We ran HSE06 hybrid DFT on C2H8N6O2 in Pna21 and found that its calculated bandgap energy is 6.75 eV.